Computed values

When an O atom (bonded to 2 In and 1 Ga; 2.82 Å from the defect) at an O vacancy holding one H (charge -1; as H on metal; the missing O was bonded to 2 In, 1 Ga and 1 Zn; nearest metals Ga at 1.8 Å, Zn at 1.9 Å, In at 2.3 Å, In at 3.5 Å and In at 3.6 Å) in InGaZnO<sub>4</sub> quenched into the amorphous state at 270 K ps⁻¹ is calculated with r2SCAN (remark: such values missed their lab check; a learned potential made the glass; metals trap two of the electrons, and in HSE06 such forms are almost never as stable as charge +1; includes a lasting rearrangement of the glass), the oxygen-17 quadrupolar coupling C_Q is 5.62 MHz and the quadrupole asymmetry parameter η is 0.48.